crystal	symmetry	case	functional	remark	result
Ge (germanium)	-	Oᵢ–S_Ge complex, expt. lattice, Q = 0	r²SCAN	-	⟨q_Bader⟩ over 2 Ge atoms at 3.7 Å from the defect centre 0.00 e; Bader effective charge of an individual Ge atom at a distance of 3.8 Å from the defect center 0.03 e; Bader effective charge of an individual Ge atom at a distance of 4.0 Å from the defect center 0.00 e; Bader effective charge of an individual Ge atom at a distance of 4.2 Å from the defect center 0.00 e; Bader effective charge of an individual Ge atom at a distance of 4.3 Å from the defect center 0.04 e; Bader effective charge of an individual Ge atom at a distance of 4.4 Å from the defect center -0.01 e
RuAl	Pm-3m	Ge on Al's site	r²SCAN	-	QTAIM atomic charge q(Ge) 0.24 e; Ge site moment, m(Ge) 0.0 Bohr magnetons; trace of the relaxation volume tensor 0.0 Å3; minimum Ge-Ru distance 2.55 angstrom; minimum Ge-Al distance 3.02 angstrom
hexagonal germania	-	point defect F_O, charge state -1	r²SCAN	-	Bader effective charge of an individual Ge atom at a distance of 1.4 Å from the defect center 2.14 e; Bader effective charge of an individual Ge atom at a distance of 2.1 Å from the defect center 1.76 e; Bader effective charge of an individual O atom at a distance of 2.5 Å from the defect center -1.24 e; Bader effective charge of an individual O atom at a distance of 2.6 Å from the defect center -1.26 e; Bader effective charge of an individual O atom at a distance of 2.8 Å from the defect center -1.26 e; Bader effective charge of an individual Ge atom at a distance of 3.0 Å from the defect center 2.51 e
β-silicon nitride	-	Hᵢ–Ge_Si complex, charge -1, atom: Ge with 3 N at 1.96 to 2.03 Å, part of the defect	r²SCAN	-	ground-state Bader charge of Ge 1.10 e
RhAl (rhodium aluminide)	Pm3̄m, cubic	Ge substituting for Al at the (110) antiphase boundary, 1/2[11̄1] translation, with the structure then moved off ideal parallel to the fault plane	r²SCAN	-	Q_Bader(Ge), site nearest the fault plane 0.25 e; dNN(Ge), site closest to fault plane 2.517 angstrom; net atomic charge of Ge from Bader analysis, far from the fault 0.38 e; nearest-neighbor distance of Ge far from the fault 2.56 angstrom; defect relaxation volume away from the fault, in the bulk-like region 1.3 Å3
TaSi₂ (tantalum disilicide)	P6₂22, hexagonal	Ge substituting for Ta at the (0001) stacking fault, one half-crystal displaced by 1/6[21̄1̄0] relative to the other	r²SCAN	-	Q_Bader(Ge), site nearest the fault plane -0.22 e; dNN(Ge), site closest to fault plane 2.475 angstrom; net atomic charge of Ge from Bader analysis, far from the fault -0.15 e; nearest-neighbor distance of Ge far from the fault 2.502 angstrom; defect relaxation volume away from the fault, in the bulk-like region 4.6 Å3
alpha-quartz SiO2	P3221	Ge on Si's site next to N on O's site, charge -1, atom: Ge with 1 N at 1.72 Å and 3 O at 1.78 to 1.79 Å, part of the defect	r²SCAN	-	ground-state Bader charge of Ge 2.40 e
Al₃Sc (scandium trialuminide)	Pm3̄m, cubic	Ge substituting for Sc at the (111) antiphase boundary, one half-crystal displaced by 1/2[11̄0] relative to the other	r2SCAN (VASP)	-	Q_Bader(Ge), site nearest the fault plane -1.2 e; closest germanium–aluminum contact at the position nearest the plane of the fault 2.770 angstrom; off-site shift Δr(Ge) at the site closest to the fault 0.37 angstrom; net atomic charge of Ge from Bader analysis, far from the fault -0.9 e; d_min(Ge–Al) far from the fault 2.740 angstrom; off-site shift Δr(Ge) at a site remote from the fault 0.19 angstrom
zinc-blende SiGe	F-43m	interstitial F, an ordered alloy, charge -1, atom: Ge with 4 Si at 2.41 to 2.52 Å, 4.4 Å from the defect	r²SCAN	-	ground-state Bader charge of Ge -0.31 e; Ge Bader charge variation ΔQ with respect to the perfect lattice 0.04 e
Au	Fm-3m	Ge on Au's site at the coherent twin boundary on (111)	r²SCAN	-	Q_Bader(Ge), site nearest the fault plane 0.49 e; dNN(Ge), site closest to fault plane 2.917 angstrom; net atomic charge of Ge from Bader analysis, far from the fault 0.50 e; nearest-neighbor distance of Ge far from the fault 2.91 angstrom; defect relaxation volume away from the fault, in the bulk-like region 0.8 Å3
SiC	F-43m	Ge on Si's site at the intrinsic stacking fault on (111), charge 0	r2SCAN (VASP)	-	Q_Bader(Ge), site nearest the fault plane 1.5 e; closest germanium–carbon contact at the position nearest the plane of the fault 1.957 angstrom; off-site shift Δr(Ge) at the site closest to the fault 0.01 angstrom; net atomic charge of Ge from Bader analysis, far from the fault 1.5 e; d_min(Ge–C) far from the fault 1.956 angstrom; off-site shift Δr(Ge) at a site remote from the fault 0.00 angstrom
Ge on W's site in amorphous WN	-	mean over sites	r²SCAN	a learned potential made the glass	electrons lost by Ge according to Bader charge analysis 0.99 e; volume enclosed by the zero-flux surfaces around Ge 12.1 Å3; magnetic moment of the germanium atom, m(Ge) 0.0 Bohr magnetons; dNN of Ge 1.90 angstrom
bare (110) face of NiAl	-	Ge atom (in Cl3Ge; bonded to 3 Cl, and to Ni of the surface) of reacted GeCl4 (split into Cl3Ge (on Al and Ni) and Cl (on Al and Ni)), surface coverage 1.08 nm⁻²	r2SCAN on r2SCAN+rVV10 geometries	other products may be lower	Bader charge on Ge in the ground state 1.16 e; Ge Bader charge (core-hole state, incl. hole charge) 1.07 e; screening electrons gained by the adsorbate with the core hole (Bader count, which overstates charge transfer) 0.91
Mo	Im-3m	Ge on Mo's site at the top of the slip by 1/2[11-1] on (112)	r²SCAN	-	Q_Bader(Ge), site nearest the fault plane -0.62 e; dNN(Ge), site closest to fault plane 2.661 angstrom; net atomic charge of Ge from Bader analysis, far from the fault -0.58 e; nearest-neighbor distance of Ge far from the fault 2.749 angstrom; defect relaxation volume away from the fault, in the bulk-like region -1.5 Å3
Cu(111) (clean surface)	-	Ge atom (in Br2Ge; bonded to 2 Br, and to 3 Cu of the surface) of reacted GeBr4 (split into Br2Ge (on Cu) and 2 × Br (on Cu)), surface coverage 1.14 nm⁻²	r2SCAN on r2SCAN+rVV10 geometries	other products may be lower	Bader charge on Ge in the ground state 0.55 e; Ge Bader charge (core-hole state, incl. hole charge) 0.27 e; screening electrons gained by the adsorbate with the core hole (Bader count, which overstates charge transfer) 1.17
germanium interstitial in amorphous Al₂O₃	-	for q = +1, averaged over cells with only the lowest-energy site of each counted	r²SCAN	a learned potential made the glass	electrons lost by Ge according to Bader charge analysis 0.69 e; total magnetic moment 1 Bohr magnetons
germanium interstitial in amorphous Ti₄₂C₁₇N₄₁	-	initial guess: largest voids, structure relaxed, mean across sites	r²SCAN	a learned potential made the glass	Bader charge of Ge at the saddle point of the lowest-barrier hop 0.53 e; Bader volume of Ge at the transition state of the easiest hop 17.3 Å3; local moment on the Ge atom at the top of the lowest migration barrier 0.0 Bohr magnetons; distance from Ge to its nearest atom at the easiest hop's saddle 1.89 angstrom